Calculated properties

Q: What does PBEsol ΔSCF on r²SCAN+rVV10 geometries give for an F atom (in C4HF5; bonded to C; F-C 1.39 Å; one of 3 alike) of reacted hexafluorobutadiene (split into C4HF5 (with H from the slab, on N) and F (with no bond to the surface)) on (3NH2 + NH3)/AlN(0001) with one adsorbate on each top-layer Al (coverage 1.00 per nm²) (remark: not checked against measurements; the slab has an unscreened polarization field; other products may be lower)?
A: The F 1s core-level binding energy shift ΔEB referenced to F in the 1.31 Å F–C bond of the free C4F6 molecule is -4.57 eV.

Task: estimate the harmonic transition-state theory on optB88-vdW//rev-vdW-DF2 result for Si2H6_ad + I_ad → SiH3SiH2_ad + HI_ad on TiSi(210) (Si-terminated, b < c < a) (remark: the same calculation in rev-vdW-DF2 missed its lab check on barriers; the barrier may be far too high, as the path may not begin at the reactant's lowest pose; only an estimate, as no saddle converged).
Answer: log10(k_rev/s⁻¹) at 300 °C, per site at unit coverages 4.9